Computed values

Ga5P2As3 (R3m) / PET-MAD-S 1.6 (machine-learned potential) / orientation-averaged phonon thermal conductivity at 300 K 30.05 W/m·K / phonon thermal conductivity κ_ph in the plane normal to c at 300 K 33.51 W/m·K / average κ_L at 300 K (isotopically pure) 30.70 W/m·K
NaBiZr2O6 (Imm2) / SCAN+rVV10 / calculated E_g 3.2 eV
ε-Ni3N, biaxially strained by -1.2% in the (10-10) plane / BEEF-vdW / volume 10 Å^3/atom
TaNi6Tl (P4/mmm) / MACE-MPA-0 (machine-learned potential) / minimum optical phonon frequency ω_min at the Γ point (imaginary modes negative) 82.38 cm-1